First-principles data

solid Mo(dmamp)2(NtBu)2 (molecular solid in P-1, primitive cell of 2 formula units, assumed to pack like the corresponding tungsten compound) was studied in rev-vdW-DF2 (remark: this method missed its lab check on differences between like compounds; this functional's sublimation energies depend on the pseudopotentials), where its ΔE<sub>sub</sub> (static, no vibrations) equals 130.3 kJ mol⁻¹, its ΔH<sub>sub</sub>(298 K) estimated as ΔE<sub>static</sub> − 2RT equals 125.3 kJ mol⁻¹, its crystal dissociation energy into unrelaxed monomers equals 143.4 kJ mol⁻¹ and its monomer relaxation energy E(optimized) − E(crystal geometry) equals -13.1 kJ mol⁻¹.

solid Zn(C8H16NS2)2 (C8H16NS2 has SMILES CCCN(C(=S)[S-])C(C)CC) (molecular crystal, SG P21/c, 4 f.u./primitive cell, disordered structure treated as ordered) was studied in r2SCAN-D4//rev-vdW-DF2 (remark: the same calculation in rev-vdW-DF2 missed its lab check on differences between like compounds), where its ΔE<sub>sub</sub> (static, no vibrations) equals 156.6 kJ mol⁻¹, its enthalpy of sublimation at 298 K equals 153.0 kJ mol⁻¹ and its van der Waals (D4) contribution to the static-lattice sublimation energy equals 99.4 kJ mol⁻¹.

solid Ti(C13H21)Cl3 (C13H21 has SMILES CCCC[c-]1c(C)c(C)c(C)c1C) (molecular lattice, primitive orthorhombic, sp. gr. Pbca, Z = 8) was studied in r2SCAN-D4//rev-vdW-DF2 (remark: the same calculation in rev-vdW-DF2 missed its lab check on differences between like compounds), where its ΔE<sub>sub</sub> (static, no vibrations) equals 113.4 kJ mol⁻¹, its ΔH<sub>sub</sub>(298 K) estimated as ΔE<sub>static</sub> − 2RT equals 108.4 kJ mol⁻¹ and its van der Waals (D4) contribution to the static-lattice sublimation energy equals 65.0 kJ mol⁻¹.

the sublimation 1/2 Ti2(OiPr)6Cl2(s) → TiC9ClH21O3(g) (molecular crystal, P43212, Z = 4 (primitive cell)) was studied in PBE0-D4//rev-vdW-DF2 (remark: the same calculation in rev-vdW-DF2 missed its lab check on differences between like compounds), where its ΔE<sub>sub</sub> (static, no vibrations) equals 96.2 kJ mol⁻¹ and its enthalpy of sublimation at 298 K equals 91.7 kJ mol⁻¹.

Within rev-vdW-DF2, solid Dy(iPr-guan)3 (molecular solid crystallizing in P-1, primitive cell containing 2 formula units) (remark: this method missed its lab check on differences between like compounds; this functional's sublimation energies depend on the pseudopotentials) is found to have a ΔE<sub>sub</sub> (static, no vibrations) of 151.0 kJ mol⁻¹, an enthalpy of sublimation at 298 K of 147.7 kJ mol⁻¹, a crystal dissociation energy into unrelaxed monomers of 160.7 kJ mol⁻¹ and a monomer relaxation energy E(optimized) − E(crystal geometry) of -9.7 kJ mol⁻¹.

Within r2SCAN+rVV10//rev-vdW-DF2, solid C4H9F3Ge (SMILES [CH3][Ge]([CH3])([CH3])[C](F)(F)F) (molecular solid in P21/m, primitive cell of 2 formula units, assumed to pack like the corresponding silicon compound) (remark: the same calculation in rev-vdW-DF2 missed its lab check on differences between like compounds) is found to have a ΔE<sub>sub</sub> (static, no vibrations) of 58.5 kJ mol⁻¹ and an enthalpy of sublimation at 298 K of 53.1 kJ mol⁻¹.

Within r2SCAN+rVV10//rev-vdW-DF2, solid Sn(C6H6NSe)(Me)2Cl (C6H6NSe has SMILES Cc1cccnc1[Se-]) (molecular solid crystallizing in P21/c, primitive cell containing 4 formula units) (remark: the same calculation in rev-vdW-DF2 missed its lab check on differences between like compounds) is found to have a ΔE<sub>sub</sub> (static, no vibrations) of 113.1 kJ mol⁻¹ and a ΔH<sub>sub</sub>(298 K) estimated as ΔE<sub>static</sub> − 2RT of 108.2 kJ mol⁻¹.

solid Hf(C5H4SiMe3)(C7H7) (C5H4SiMe3 has SMILES C[Si](C)(C)c1cc[cH-]c1, C7H7 has SMILES C1=CC=C[CH-]C=C1) (molecular solid in P21/c, primitive cell of 4 formula units, assumed to pack like the corresponding zirconium compound) was studied in PBE0-D4//rev-vdW-DF2 (remark: the same calculation in rev-vdW-DF2 missed its lab check on differences between like compounds), where its ΔE<sub>sub</sub> (static, no vibrations) equals 101.8 kJ mol⁻¹, its enthalpy of sublimation at 298 K equals 96.2 kJ mol⁻¹ and its van der Waals (D4) contribution to the static-lattice sublimation energy equals 109.6 kJ mol⁻¹.